Within DFT (PBEsol), IrAl4 (R-3m) is found to have a lowest Γ-point phonon frequency excluding acoustic modes (imaginary reported as negative) of 87.36 1/cm.

HfZrPt2Se4Te4 (C2/m) was studied in HSE12, where its calculated VBM–CBM gap equals 0.00 eV.